zinc blende Si0.5Ge0.5, complex of a Si monovacancy and B at the Si position, an ordered alloy, charge 0, spin 1/2, about Cs symmetry, nucleus: Ge with 3 Si at 2.41 to 2.46 Å, 3.7 Å from the atom with the most spin, mean of 2 alike; HSE (remark: rough, as it's sensitive to the k-mesh; the isotropic part lacks core polarization); principal ⁷³Ge hyperfine value (smallest in size): -32.0 MHz; principal ⁷³Ge hyperfine value (middle in size): -32.8 MHz; principal ⁷³Ge hyperfine value (largest in size): -40.7 MHz